Crystal & Symmetry & Case & Method & Remark & Compression modulus [GPa] \\
\hline
Pb7SnTe8 & Fm-3m & - & DFT (PBEsol) & - & 45 \\
LiCrTe$_{2}$ & P$\bar{3}$m1, trigonal & - & DFT (PBEsol) & - & 43 \\
LiTiRhSn & F$\bar{4}$3m, cubic & using the LiZrRhSn cell parameters & DFT (PBEsol) & - & 93 \\
LiTaPt2 & P4/mmm & - & r2SCAN meta-GGA & - & 142 \\
MgZn4Se4Te & Imm2 & - & PET-MAD-S 1.6+D3(BJ) (machine-learned potential) & - & 57 \\
Mn2 Nb1 W1 & Fm-3m & - & MACE-MPA-0 (machine-learned potential) & - & 263 \\
Sc$_{8}$TiP$_{6}$ & R$\bar{3}$, rhombohedral & under 1.5 GPa & DFT (PBEsol) & - & 79 \\
Mo4W5 & P-3m1 & on the lattice of Ta4W5 & r2SCAN meta-GGA & - & 235 \\
V3C & Pnma & - & PET-OMat-S (machine-learned potential) & - & 195 \\
elpasolite Cs$_{2}$KCrF$_{6}$ & - & - & HSE06 hybrid DFT & - & 36 \\
Ba6AlPbSb & P-6 & - & PET-OMat-S (machine-learned potential) & - & 20 \\
cubic antiperovskite Ca$_{3}$GeO & - & - & MACE-MPA-0 (machine-learned potential) & - & 61 \\
CrFe$_{3}$ & R$\bar{3}$m, rhombohedral & - & MACE-MPA-0 (machine-learned potential) & - & 163 \\
KHSe & P2$_{1}$/m, monoclinic & - & HSE06 hybrid DFT & doubtful: it relaxed to a cell whose proportions differ from the given one's by over 8% & 12 \\
Cs2ZnCdAs2 & P-4m2 & - & PET-OMat-S (machine-learned potential) & - & 13 \\
La$_{4}$AuAg$_{2}$Ga & R$\bar{3}$m, rhombohedral & - & SevenNet-l3i5 (machine-learned potential) & - & 52 \\
Rh$_{3}$PtAl$_{4}$ & Pmmm, orthorhombic & - & HSE06 hybrid DFT & - & 213 \\
MgTaOs$_{2}$ & P4/mmm, tetragonal & - & DFT (PBEsol) & - & 215 \\
Ag$_{4}$SO$_{5}$ & I4/m, tetragonal & - & PET-OMAD-S (machine-learned potential) & - & 128 \\
ordered MgS$_{0.125}$Se$_{0.875}$ & P3m1, trigonal & - & SevenNet-0 (machine-learned potential) & - & 47 \\
Au$_{7}$Pd$_{2}$In$_{2}$ & Immm, orthorhombic & - & MACE-MPA-0 (machine-learned potential) & - & 109 \\
Ti$_{3}$Fe$_{2}$Pt & P4/mmm, tetragonal & - & DFT (PBEsol) & - & 209 \\
K$_{2}$PdS$_{2}$ & Immm, orthorhombic & - & r2SCAN meta-GGA & - & 38 \\
Ir3Cu7 & Cm & - & SevenNet-l3i5 (machine-learned potential) & - & 163 \\
ZrCdAl$_{2}$ & P4/mmm, tetragonal & using the ZrGaAl$_{2}$ cell parameters & HSEsol+SOC & - & 149 \\
V2CrMn & P4/mmm & - & PET-OMat-S (machine-learned potential) & - & 221 \\
Cs$_{4}$RbAgO$_{2}$Se & P4/mmm, tetragonal & - & SevenNet-l3i5 (machine-learned potential) & - & 20 \\
verbeekite (palladium diselenide) & - & - & r2SCAN+D3(BJ) & - & 58 \\
Sr$_{2}$MgSe$_{3}$ & P$\bar{3}$m1, trigonal & using the Sr$_{2}$MgS$_{3}$ cell parameters & DFT (PBEsol) & - & 83 \\
CrB$_{3}$ & R$\bar{3}$m, rhombohedral & - & r2SCAN meta-GGA & - & 268 \\
Cd$_{6}$SSe$_{2}$Te$_{3}$ & Pmm2, orthorhombic & - & Stillinger-Weber (force field) & - & 48 \\
NbAu$_{2}$Co & P4/mmm, tetragonal & - & DFT (PBEsol) & - & 197 \\